## dissociation of adsorbed CH2NH into adsorbed CH2N and an adsorbed H atom on Al-terminated γ-TiAl(110)
harmonic transition-state theory on r²SCAN+rVV10//rev-vdW-DF2 results
remark: the same calculation in rev-vdW-DF2 missed its lab check on barriers; the slab's lower magnetic state isn't used
log10(k_f/s⁻¹) at 200 °C: 8.9
log10(k_f/s⁻¹) at 300 °C: 9.7
log10(k_f/s⁻¹) at 400 °C: 10.3
300 °C reverse rate constant per site at unit coverages, log10(k/s⁻¹): -0.8
log10 of the probability of reaction per surface impingement from the gas at 300 °C: 0.0

## thermal ALD of Al3Ti on Al-terminated Al3Ti(110) from TiCl4, then Al(CH3)3, then H2, doses: 10 Pa for 2 s then 100 Pa for 10 s then 100 Pa for 10 s, with 5 s purges
a mean-field microkinetic model on r²SCAN+rVV10//rev-vdW-DF2 (worse than guessing on published processes) results
remark: this model missed its lab check; saturation is unsure, as dense layers rebuild the surface; etching, with solid TiC favoured; that may be false, as this functional puts deposition too far uphill; the amount may depend on the film's assumed reach; the co-reactant alone keeps depositing its own metal
net growth per cycle (GPC) of Al at 300 °C: -9.2 atoms/nm²
net growth per cycle (GPC) of Ti at 300 °C: -3.1 atoms/nm²

## reaction Ru(C6H6)(chd)* → Ru(cyclo[CH2CHCHCHCHCH])(C6H6)* + H* on Ru(0001) precovered with 1.3 chd per nm², 1.59 nm² cell, chd: 1,3-cyclohexadiene
rev-vdW-DF2 results
remark: this method missed its lab check on clean surfaces' barriers; the search may have missed a lower arrangement of the layer; any barrier to entering the layer is left out
apparent activation energy relative to the gas-phase reactant: -0.26 eV

## gas-phase dissociation SiH2(OtBu) → SiH(OtBu) + H
PBE0-D3(BJ)//ωB97X-D3(BJ) results
remark: not checked against measurements
bond dissociation energy at 0 K: 2.41 eV

## defect complex of an oxygen vacancy and an added hydrogen atom near the a-Al2O3/a-InGa3Zn2O8 heterointerface, d_int = 1.1 Å (in a-InGa3Zn2O8, from interface #1)
TASK results
remark: one site in one model; the glass itself may hold the carrier; the passivant doesn't stay bonded at the defect; includes a wider rearrangement of the stack; an unsure charge correction; the same calculation in HSE06 missed its lab check
thermodynamic charge-state transition energy (+3/+1) measured from the valence band top of amorphous InGa3Zn2O8: 2.37 eV

## Al2Ti [Cmmm], complex of one Al atom on an Ti site and one Ti vacancy, in the setting with a < b
GGA-PBEsol results
remark: the same calculation in r2SCAN missed its lab check on diffusion in compounds
E_f,eff (300 °C, stoichiometric composition): 2.40 eV

## polar orthorhombic (Pca21) Hf0.5Zr0.5O2 with La on 6.25% of the cation sites, Si on 3.12% of the cation sites and compensating vacancies on 1.56% of the O sites, stress-free, one quasi-random Zr15Hf14La2SiO63 cell, lowest unconstrained path found for polarization reversal in 32 formula units
LDA results
remark: not checked against measurements
switching barrier E_b: 17.4 meV per formula unit

## amorphous In-Ga-Zn oxide (In:Ga:Zn = 2:1:1), O atom (bonded to 2 In and 2 Ga at 1.91 to 2.40 Å), defect-free, quenched sample 4
HSE06 on r²SCAN geometries results
remark: such values missed their lab check; a learned potential made the glass
NQCC C_Q for ¹⁷O: 1.29 MHz

## alpha-quartz SiO2, Au-on-Si substitution (Au_Si), charge -1, atom: O with 1 Si at 1.60 Å and 1 Au at 1.95 Å, 1.9 Å from the defect
PBEsol ΔSCF on r²SCAN geometries results
remark: such values missed their lab check
O 1s core-level shift relative to the perfect crystal: -2.34 eV

## single iron adatom on suspended monolayer MoSe2 (1H polytype) without defects, activated state for permeation through the membrane
r²SCAN+rVV10 results
out-of-plane distance from the center plane of the sheet: 1.70 Å
atoms-in-molecules (AIM) charge on Fe: 0.46 e
Hirshfeld spin population of Fe, N↑ − N↓: 2.41 Bohr magnetons
total magnetisation: 2 Bohr magnetons
distance of closest approach between Fe and Mo atoms: 2.17 Å
distance of closest approach between Fe and Se atoms: 2.22 Å

## clean rutile TiO2(110), surface Ti atom (bonded to 5 O; 1.4 Å below the surface's top heavy atom; one of 6 alike)
PBEsol ΔSCF on r²SCAN+rVV10 geometries results
remark: less sure, as electrons probably drifted into a level that the hole pulls down; less sure for a transition metal in a compound
XPS chemical shift of Ti 2p3/2 from the substrate component: 0.05 eV

## zinc-blende GaAs [F-43m], interstitial Li, in its lowest form at each charge
HSE06 results
ΔV_rel (q = +1, E_F = E_V): 9.1 Å^3
relaxation volume of the defect with charge +1, electron chemical potential at the CBM: 27.9 Å^3
rate of change of the formation energy with equibiaxial tensile strain in (001), charge +1, Fermi level at the top of the valence band: -47 meV/%
strain coefficient of the formation energy for uniaxial stress along [110], tension positive, charge state q = +1, E_F = VBM: -23 meV/%